Calculated properties

When N on As's site next to a vacancy of As in zinc-blende GaAs in F-43m (charge +1) is calculated with r2SCAN, the As Bader charge (one atom, 5.9 Å from the defect center) is -0.66 e. We ran r2SCAN on a Ga antisite on the As site in CuAu-I ordered GaInAs2 in P-4m2 (In and Ga in alternate (001) planes (the real alloy is mostly random), charge 0, atom: As with 2 Ga at 2.50 to 2.51 Å and 2 In at 2.68 to 2.74 Å, 3.9 Å from the defect) and found that its ground-state partial charge on arsenic from Bader analysis is -0.66 e and its Bader charge difference Δq of As (defective minus pristine crystal) is 0.03 e.